First-principles data

Compound & Symmetry & System & Method & Result \\
\hline
Pd6AuSb & Fm-3m & spin-orbit: if heavy & Ziman's formula (on r²SCAN's electron-phonon coupling, with PBEsol's spin-orbit correction) & rise of the phonon-limited resistivity with temperature at 300 K in r2SCAN, with any correction for spin-orbit coupling 0.346 % per K \\
KBa3Ti2Nb2O12 & P-4m2, tetragonal & - & r²SCAN & volume 13.0 Å³ per atom \\
Mn5Fe2H13 & R3m, rhombohedral & - & r²SCAN & volume 7.4 Å³ per atom \\
Na2AuP & Cmcm, orthorhombic & - & HSE & volume 21.7 Å³ per atom \\